1. CdZnO2 (P3m1), neutral Cd-on-Zn antisite (site 3 of 3), 36-atom cell, from the pure elements: PBEsol formation enthalpy 0.8 eV
2. trigonal In2AlSb2As (P3m1), (11-20) surface, 4.4 Å film: PBEsol E_vac − E_CBM 3.7 eV
3. orthorhombic ordered InP0.8As0.2 (Imm2): SevenNet-0 (machine-learned potential) (remark: without LO-TO splitting) maximum zone-center phonon frequency (no LO-TO splitting) 326 cm⁻¹
4. marcasite-type ruthenium diarsenide (Pnnm), neutral arsenic vacancy (V_{As}), 24-atom cell, Ru-rich: PBE (remark: doubtful: it includes the strain energy of another functional's geometry) formation enthalpy 2.6 eV
5. monoclinic ordered MoS1.5Se0.5 (C2/m), two-dimensional crystal, 2 layers: LDA IP 5.7 eV
6. monoclinic InGaAl2O6 (Cm), neutral aluminum vacancy (V_{Al}) (6-fold site), 30-atom cell: PBEsol M_tot per cell 2.999 μB, largest on-site spin moment 0.543 μB
7. TiSiO4 (Cmmm): HSE06 calculated electronic band gap 2.6 eV
8. orthorhombic ordered Hf0.5Ti0.5O2 (Pmn21), (100) surface, 3.9 Å film: PBE E_vac − E_CBM 3.4 eV